| Formula | Symmetry | Theory | Bulk modulus K [GPa] |
|---|---|---|---|
| K2CeSi6O15 | C2/c | r2SCAN | 46 |